Computed values

crystal; case; theory; ³³S NQCC [MHz]; EFG asymmetry (V_xx − V_yy)/V_zz; Voronoi atomic spin population ρ [electrons]; atomic s spin population ρ_s (PAW sphere) [electrons]; site-projected net spin of p character (PAW sphere) [electrons]; d-orbital spin population in the atom's PAW sphere [electrons]
4H-SiC; V_Si–S_C, 4H polytype, charge -1, spin 1/2, on the hexagonal site of C and the quasi-cubic site of Si, about C1 symmetry, nucleus: S with 3 Si at 2.16 to 2.18 Å, part of the defect, 3.02 Å from the atom with the most spin; HSE06; 12.0; 0.15; 0.021; 0.002; 0.009; 0.003